Computed values

compound; symmetry; case; theory; remark; result
Zr2CuAs4; P-4m2; -; PET-OMat-S (machine-learned potential); -; lowest q = 0 optical phonon frequency ν_opt (minus sign if imaginary) 77.68 cm^-1
MnCo₂Sn₃; Cmmm; -; LDA; doubtful: it includes the strain energy of another functional's geometry; formation enthalpy -0.07 eV per atom
ZnInGaHfN₄; Pm; -; PET-OMAD-S (machine-learned potential); -; bulk modulus B0 146 GPa
Zr₃Rh₂Cu; P4/mmm; -; PBEsol; -; mean atomic volume 17.1 Å³/atom
Pd₅AlGe; P4/mmm; -; MACE-MPA-0 (machine-learned potential); -; "arithmetic mean of the Voigt and Reuss shear moduli 58.57 GPa; VRH Young's modulus 156.0 GPa; elastic stiffness constant C11 211.9 GPa; elastic stiffness constant C12 113.7 GPa; elastic stiffness constant C13 132.6 GPa; elastic stiffness constant C33 207.6 GPa"
CuGeSbTe; R3m; [0001], [112̄0] shear strain component = +1.2%; PET-OMAD-S (machine-learned potential); -; lowest q = 0 optical phonon frequency ν_opt (minus sign if imaginary) 34.96 cm^-1
Sn₂Zn₂Se₃Te; C2; -; MACE-MPA-0 (machine-learned potential); "doubtful: it relaxed to a cell whose proportions differ from the given one's by over 8%; without LO-TO splitting"; ω_max(Γ) 189 cm^-1
NiAu3In8; Pm-3m; -; PBEsol; -; "mean density of states in a window of roughly ±0.4 eV centred on EF 0.363 states/eV per atom; ω_max(Γ) of the simulation cell 183.4 cm^-1"
LaSe2; Immm; +1.5% biaxial strain in the (010) plane; r2SCAN; -; total (electronic + ionic) dielectric constant 16.0
LuCuO₂; P6₃/mmc; -; MS0; -; formation enthalpy -2.49 eV per atom
MgBi₂F₈; C2/m; -; r2SCAN; -; CBM effective mass 1.23 m₀
BeCdGeS4; I-4; -; PBEsol; -; "mean high-frequency relative permittivity 6.482; directionally averaged long-wavelength refractive index 2.546; birefringence (ne − no) -0.026"
LiZrIrPb; F4̄3m; -; HSE06; -; CBM effective mass 4.33 m₀
V₅Pd; Cmmm; at 4.5 gigapascals; MACE-MPA-0 (machine-learned potential); without LO-TO splitting; ω_max(Γ) 260 cm^-1
HfZrV₂Ge₂; I4mm; -; BLYP; -; mean density of states in a window of roughly ±0.2 eV centred on EF 0.580 states/eV per atom
AlPd2Ga; Cmcm; -; HSE06; -; formation enthalpy -0.89 eV per atom
RbAgZnS₂; C2/c; -; PET-OMat-S+D3(BJ) (machine-learned potential); -; lowest q = 0 optical phonon frequency ν_opt (minus sign if imaginary) 37.04 cm^-1
InGaAlN₃; P3m1; -; PBEsol; -; bulk modulus B0 168 GPa
Mg₂Cd₂Zn₂SeS₅; P1; -; r2SCAN; -; average distance from S to its 4 nearest neighbors 2.451 Å
Sb₃Se₂; R3̄m; -; MGGAC; -; theoretical band gap 0.00 eV
CdHgZn₂Se₄; Cm; -; r2SCAN; -; "directional harmonic mean hole mass ⟨1/mh*⟩⁻¹ 0.228 m₀; ω_max(Γ) of the simulation cell 207.5 cm^-1"
AlGaN₂; Pmn2₁; -; MS-B86bl; -; theoretical band gap 3.02 eV
Ba2AgO3; Immm; -; MACE-MPA-0 (machine-learned potential); -; mean atomic volume 19.0 Å³/atom
Na2GeN2; I4/mmm; +0.75% biaxial strain in the (100) plane; CHGNet 0.3.0 (machine-learned potential); -; "E_strained − E_unstrained 0.435 meV/atom; mean in-plane stress σ∥ (positive = tensile) 0.612 GPa"